Calculated properties

Compound	Case	Functional	Remark	Result
H/Si(001)-(2×1)	reaction SiHSiH3(g) + H* → SiH2(SiH3)* (insertion in a surface bond) at a surface Ge atom next to Ge, 2.36 nm² surface cell	ωB97M-V//r²SCAN+rVV10	not checked against measurements; a structure isn't fully relaxed	product energy referenced to the separated reactants -2.93 eV
Cu(111) (clean surface)	reaction FC6H4NH2 → C6H5FN* + H* (by N-H scission), 0.88 nm² supercell	r²SCAN+rVV10	not checked against measurements	ΔE, separated reactants → adsorbed products, annealed surface -0.79 eV
cyclo[CCHCH(O)CHCH]* → cyclo[CCCH(O)CHCH]* + H* on Ru(10-11)	-	optB88-vdW//rev-vdW-DF2	not checked against measurements	surface reaction energy ΔE, each adsorbate in its own cell 0.30 eV
OH-terminated amorphous SiO2 (4.1 OH nm⁻²)	reaction O-H* + HfCl4 → O-HfCl3* + HCl at a full inhibitor layer of butanoic acid (bound by nPrCOOH + OH* → C4H7O2* + H2O; 3.4 per nm²), less one molecule per cell,, 1.45 nm² supercell	optB88-vdW//r²SCAN+rVV10	not checked against measurements; one patch of a glass that a learned potential made; the slab has a lower form	reaction energy from the separated reactants to the adsorbed products -1.25 eV
silicon-rich hydrogenated amorphous silicon nitride (SiN:H) with 13% H (modelled as Si52N56H16)	reaction Si-H + HF → Si-F + H2 of one molecule with one Si-H bond, mean over 3 typical bonds	r²SCAN on r²SCAN+rVV10 geometries	the same calculation in r2SCAN+rVV10 missed its lab check on reaction energies; the glass is a bond-switching model	energy of reaction (referenced to the free gas and pristine glass, with the byproduct desorbed to the gas phase, negative when favorable) -1.37 eV
the reaction CH2CH* → CH2C* + H* on Ni/Si-terminated NiSi(111)	-	RPBE//rev-vdW-DF2	not checked against measurements	surface reaction energy ΔE, each adsorbate in its own cell 0.52 eV
amorphous Si3N4 with 4.3×10¹⁴ cm⁻² NH2 and 4.3×10¹⁴ cm⁻² NH	reaction OctPO3H2 → C8H18O3P* + H* (by O-H scission, opening one of the surface's Si-N bonds; OctPO3H2 = octylphosphonic acid), 2.33 nm² supercell	ωB97M-V//r²SCAN+rVV10	not checked against measurements; its edge-sharing tetrahedra may be unusually reactive; one patch of a glass that a learned potential made; the slab has a lower form	reaction energy from the separated reactants to the adsorbed products -2.06 eV
Al(CH3)2F* dissociation into Al(CH3)F* and CH3* on the Al/Ir-terminated IrAl(110) surface	-	r²SCAN+rVV10//rev-vdW-DF2	this method puts whole depositions too far uphill	surface reaction energy ΔE, each adsorbate in its own cell -0.13 eV
reaction RuO2* → RuO* + O* on Al-terminated RuAl(100) precovered with 20.5 O per nm²	surface cell area 1.07 nm²	r²SCAN+rVV10//rev-vdW-DF2	this method puts whole depositions too far uphill; the surface itself rearranges; the layer rearranges into a higher form than its reference, and a lower one may exist; an adsorbed state may be short-lived; the layer has a lower arrangement that the search missed; may include a further rebuilding of the surface	surface reaction energy ΔE, each adsorbate in its own cell -4.84 eV
*AlF2 → *AlF + *F over Mo(321)	-	rev-vdW-DF2	this method puts whole depositions too far uphill	surface reaction energy ΔE, each adsorbate in its own cell -0.30 eV
H atom transfer from adsorbed CH3CH2CH3 to the Si-terminated NbSi2(10-12) surface, leaving CH3CH2CH2*	-	r²SCAN+rVV10//rev-vdW-DF2	not checked against measurements	surface reaction energy ΔE, each adsorbate in its own cell -0.58 eV
reaction Ti(N(CH3)2)3(NH3)(Cp)* → Ti(HN(CH3)2)(N(CH3)2)2(NH2)(Cp)* on N/Ti-terminated TiN(100)	-	rev-vdW-DF2	this method puts whole depositions too far uphill	surface reaction energy ΔE, each adsorbate in its own cell 0.25 eV
SiCl3CH3* → CH3* + SiCl3* on the Si-terminated HfSi(210) surface (b < c < a)	-	RPBE//rev-vdW-DF2	not checked against measurements	surface reaction energy ΔE, each adsorbate in its own cell -0.08 eV
W(110) (clean surface)	reaction HfI4 → HfI4* (between the inhibitors) at a full inhibitor layer of bis(dimethylamino)dimethylsilane (bound by SiMe2(NMe2)2 → SiC4H12N* + C2H6N*; 1.3 per nm²), 1.48 nm² supercell	r²SCAN+rVV10	not checked against measurements; the inhibitors move aside, over an unknown barrier	reaction energy from the separated reactants to the adsorbed products -1.89 eV
hydroxylated monoclinic HfO2(-111) with 2.3×10¹⁴ cm⁻² terminal and 2.3×10¹⁴ cm⁻² bridging OH groups	reaction O-H* + (O)2Hf(NMe2)2* → (O)3Hf(NMe2)* + HNMe2 (later ligand exchange; following O-H* + Hf(NMe2)4 → O-Hf(NMe2)3* + HNMe2 and then O-H* + O-Hf(NMe2)3* → (O)2Hf(NMe2)2* + HNMe2; the grafted Hf is bonded to four O of the surface), 1.31 nm² surface cell	ωB97M-V//r²SCAN+rVV10	not checked against measurements; the initial surface has a lower form	reaction energy to infinitely separated products (best site among those sampled) 0.96 eV
surface reaction PtCl(CO)2(a) → PtCl(CO)(a) + CO(a) over Si-terminated PtSi(011) (axes b < a < c)	-	r²SCAN+rVV10//rev-vdW-DF2	this method puts whole depositions too far uphill; a bond is so stretched that an adsorbate may be little more than its pieces	surface reaction energy ΔE, each adsorbate in its own cell -0.54 eV